HSE06 run on BaP2O6 in P-31m (remark: doubtful: it includes the strain energy of another functional's geometry) finished: formation energy = -2.5 eV/atom
r²SCAN+SOC run on In2GaAl2N5 in R3m (remark: doubtful: it includes the strain energy of another functional's geometry) finished: formation energy = -0.7 eV/atom
RPA@r²SCAN run on RbLi7O4 in P-43m (remark: doubtful: the cell and its end members may not have kept one structure) finished: energy of mixing from Li2O and Rb2O in the Fm-3m structure = 317.4 meV/atom
MS2 run on CsMgBeF5 in P1 finished: calculated band gap = 6.6 eV